Calculated properties

Compound; Space group; Functional; Remark; Highest-frequency Γ mode without LO–TO splitting [cm-1]
Au2ScGaSe4; P-3m1; SevenNet-0 (machine-learned potential); without LO-TO splitting; 251